Calculated properties

- the gas-phase protolysis ZrF4 + HN(CH3)2 → Zr(N(CH3)2)F3 + HF: PBE0-D3(BJ)//ωB97X-D3(BJ) (remark: the same calculation in ωB97M-V missed its lab check on activation energies; the saddle lies below the separated products) activation enthalpy at 298 K (from separated reactants, singlet path) 73.6 kJ/mol
- Hf(NEtMe)4 adsorbed on Si(111), with one Cl on each top Si atom, intact molecule, surface coverage 0.65 nm^-2: r²SCAN+rVV10 (remark: the gap nearly closes, so it's sensitive to the cell and method) shortest nonbonded distance from adsorbate H to surface Cl 2.80 Å, largest change in Hf-N bond length on adsorption -0.016 Å
- perovskite SrHfO$_3$ with 2 substitutional Er_Hf and 1 V_O in 8 formula units, lowest-energy configuration found, zero stress, space group Pm, pseudocubic axes with a ≤ b ≤ c: PBEsol on r²SCAN+rVV10 geometries (remark: not checked against measurements) mean Born effective charge of Sr along a 2.52 e, mean Born effective charge of Sr along b 2.45 e, mean Born effective charge of Sr along c 2.48 e, mean Born effective charge of Hf along a 5.68 e, mean Born effective charge of Hf along b 5.53 e, mean Born effective charge of Hf along c 5.47 e
- 4H-SiC, $\mathrm{Al_{Si}}$-$\mathrm{B_{Si}}$ pair, 4H polytype, charge state 0, first Si site: 4 C neighbours at 1.88–1.89 Å, second Si site: 4 C neighbours at 1.89–1.90 Å: r2SCAN meta-GGA (remark: such values missed their lab check) initial-state C 1s binding-energy shift from the perfect crystal (one atom 0.9 Å from the defect's centre) -0.05 eV, initial-state C 1s binding-energy shift from the perfect crystal (one atom 2.3 Å from the defect's centre) 1.10 eV, initial-state Si 2p binding-energy shift from the perfect crystal (mean over 2 atoms 2.5 Å from the defect's centre) -0.07 eV, initial-state C 1s binding-energy shift from the perfect crystal (mean over 2 atoms 2.6 Å from the defect's centre) -0.59 eV, initial-state C 1s binding-energy shift from the perfect crystal (one atom 2.8 Å from the defect's centre, the lower in value of 2 sorts there) 0.20 eV, initial-state C 1s binding-energy shift from the perfect crystal (one atom 2.8 Å from the defect's centre, the higher in value of 2 sorts there) 0.26 eV
- CH$_3$OH* → CH$_2$OH* + H* step on ruthenium(0001) carrying 1.9 preadsorbed 1,3-cyclohexadiene (chd) molecules per nm², 1.59 nm² cell, chd: 1,3-cyclohexadiene: RPBE//rev-vdW-DF2 (remark: not checked against measurements) reaction energy (each species adsorbed separately) 0.04 eV
- RhCl3* → RhCl2* + Cl* on Rh(111) precovered with 9.9 Si/nm², 1.01 nm² cell: rev-vdW-DF2 (remark: this method missed its lab check on clean surfaces' barriers) energy of the transition state relative to the gas-phase reactant -6.32 eV
- unmodified ZrO$_2$(001) in the monoclinic phase, ordered monolayer of the sulfonic acid C18H38O3S (R-SO3H → RSO3* + H*, R = octadecyl, H* on a surface anion): BEEF-vdW on rev-vdW-DF2 geometries (remark: not checked against measurements; the surface may rebuild to a lower form; a small difference, which magnifies errors; at one density or more, includes a rearrangement of the surface) reaction energy per added molecule (on going from 2.48 to 3.73 per nm², negative if favourable) -2.8 eV
- sapphire (Al$_2$O$_3$), $\mathrm{C_{O}}$-$\mathrm{Y_{Al}}$ pair, charge 0, spin 1, about C1 symmetry, nucleus: Y with 5 O at 2.06 to 2.33 Å and 1 C at 2.35 Å, part of the defect, 2.35 Å from the atom with the most spin: PBEsol on HSE06 geometries (remark: the isotropic part lacks core polarization) isotropic ⁸⁹Y hyperfine coupling a -29.4 MHz, axial ⁸⁹Y hyperfine coupling b (A∥ = a + 2b) -5.06 MHz